formula & space group & method & result \\
\hline
MnFe3B4 & Pmm2, orthorhombic & PBEsol & resistivity at 300 K (a) 23 μΩ cm; resistivity at 300 K (b) 38 μΩ cm; resistivity at 300 K (c) 73 μΩ cm \\
EuCd & Pm-3m, cubic & PBEsol & resistivity at 300 K (a) 17 μΩ cm; resistivity at 300 K (b) 22 μΩ cm; resistivity at 300 K (c) 22 μΩ cm \\
Li2IrSi3 & P63/mmc & PBEsol+SOC & resistivity at 300 K (a) 46 μΩ cm; resistivity at 300 K (c) 24 μΩ cm \\
EuAuGe & Imm2 & PBEsol & resistivity at 300 K (a) 32 μΩ cm; resistivity at 300 K (b) 42 μΩ cm; resistivity at 300 K (c) 49 μΩ cm \\